HSE06 predicts that neutral Ti$_{Mo}$ in Ti$_{5}$MoCu$_{2}$ (I4/mmm) (pure-element reservoirs, 32-atom supercell) (remark: doubtful: it includes the strain energy of another functional's geometry) has an E$_{form}$ of 0.46 eV.
HSE06 gives neutral Ti$_{Zr}$ (site 3 of 4) in Zr$_{5}$Ti$_{3}$N$_{4}$ (Pmm2) (pure-element reservoirs, 36-atom supercell) (remark: doubtful: it includes the strain energy of another functional's geometry) an E$_{form}$ of 0.00 eV.
r²SCAN+D4 predicts that neutral V$_{Ba}$ in BaZnOS (Pca2$_{1}$) (pure-element reservoirs, 32-atom supercell) (remark: doubtful: it includes the strain energy of another functional's geometry) has an E$_{form}$ of 7.67 eV.
r2SCAN predicts that neutral Se$_{Te}$ (site 2 of 2) in Pb$_{7}$S$_{2}$Se$_{2}$Te$_{3}$ (P$\bar{1}$) (pure-element reservoirs, 28-atom supercell) has an E$_{form}$ of -0.34 eV.
LDA gives a neutral As-on-P antisite (site 4 of 7) in Ga8P7As (P1) (32-atom cell, from the pure elements) (remark: doubtful: it includes the strain energy of another functional's geometry) an E$_{form}$ of 0.15 eV.
PBEsol predicts that neutral V$_{Ti}$ in a sheet of HfTi$_{2}$Te$_{6}$ (pure-element reservoirs, 36-atom supercell) (remark: doubtful) has an E$_{form}$ of 4.02 eV.
HSE06 predicts that neutral V$_{Nb}$ (site 3 of 3) in TaNb$_{7}$ (I4/mmm) (32-atom supercell, Ta-rich conditions) (remark: doubtful: it includes the strain energy of another functional's geometry) has an E$_{form}$ of 3.19 eV.
r2SCAN gives a neutral K-on-Rb antisite (site 1 of 3) in Rb3KAg2P2 (Pm) (32-atom cell, from the pure elements) an E$_{form}$ of -0.04 eV.
PBEsol predicts that a neutral Sb vacancy (next to 2 Sn and 2 Zn) in ZnGaSnSb3 (Imm2) (30-atom cell, from the pure elements) has an E$_{form}$ of 1.07 eV.
PET-MAD-S 1.6 (machine-learned potential) gives neutral Al$_{In}$ (site 5 of 5) in In$_{5}$AlP$_{5}$As (Pm) (pure-element reservoirs, 24-atom supercell) an E$_{form}$ of -0.60 eV.
optB88-vdW predicts that neutral In$_{Zn}$ (site 2 of 2) in MgRh$_{4}$Zn$_{2}$In (P4/mmm) (pure-element reservoirs, 32-atom supercell) (remark: doubtful: it includes the strain energy of another functional's geometry) has an E$_{form}$ of 0.07 eV.
SCAN+rVV10 gives neutral Hf$_{K}$ in K$_{2}$HfPoO$_{6}$ (Fm$\bar{3}$m) (pure-element reservoirs, 30-atom supercell) (remark: doubtful: it includes the strain energy of another functional's geometry) an E$_{form}$ of -2.30 eV.
r2SCAN gives neutral V$_{K}$ (site 2 of 2) in K$_{3}$InCl$_{6}$ (R$\bar{3}$) (pure-element reservoirs, 30-atom supercell) an E$_{form}$ of 5.91 eV.
PBEsol predicts that neutral V$_{Y}$ in L12 YTl$_{3}$ (32-atom supercell, Tl-rich conditions) has an E$_{form}$ of 0.98 eV.
vdW-DF-cx predicts that neutral Ge$_{Si}$ (next to 2 Si and 2 Sn) in Sn$_{4}$GeSi$_{3}$ (Amm2) (pure-element reservoirs, 32-atom supercell) (remark: doubtful: it includes the strain energy of another functional's geometry) has an E$_{form}$ of -0.12 eV.
PBEsol predicts that a neutral Co vacancy in Fe9Co2Pt (P4/mmm) (24-atom cell, from the pure elements) has an E$_{form}$ of 2.05 eV.